First-principles data

NdCuGa₃ (I4mm, tetragonal) by DFT-HSE06 → computed band gap 0.00 eV
SrSn₂Se₃ (Immm, orthorhombic), uniaxial strain ∥ [010]: +2.4% by DFT-HSE06 → computed band gap 1.00 eV